DFT results

According to DFT (r2SCAN), a selenium-on-zinc antisite defect in zinc blende ZnSe [F$\bar{4}$3m] (charge 0, atom: Zn with 4 Se at 2.37 to 2.49 Å, 4.7 Å from the defect) has a Zn Bader charge q (ground state) of 0.79 e and a change in Zn Bader charge relative to the perfect crystal of -0.01 e.